Computed values

- FePtPdNi [R3m], (11-20) surface plane, 8.0 Å film: DFT-r2SCAN net magnetization 1.20 μB per atom
- TaMoFe4 [P-3m1], (10-10) surface, 12.1 Å film: DFT-PBEsol (remark: doubtful) net magnetization 0.64 μB per atom